With PET-OMat-S (machine-learned potential), we obtain for Fe2Co2Ni3Pt (space group Fmmm) an E_f of -0.1 eV/atom.